DFT results

| crystal | case | functional | remark | log10 of the equilibrium fractional coverage by the intact molecule, ignoring reactions (250 °C) |
|---|---|---|---|---|
| amorphous Ta2O5 surface bearing 4.7 OH groups per nm² | (1-ethyl-1,4-cyclohexadiene)(ethylbenzene)ruthenium adsorbed, 1.27 nm² slab cell, gas phase at 10 Pa | transition-state theory on rev-vdW-DF2//r2SCAN+rVV10 | not checked against measurements; one patch of a glass that a learned potential made; the slab has a lower form | -3.5 |
| W(110), with half a layer of O in threefold hollows (2×1) | H2 adsorbed, 1.13 nm² cell, gas at 10 Pa | transition-state theory on optB88-vdW//r2SCAN+rVV10 | not checked against measurements | -6.4 |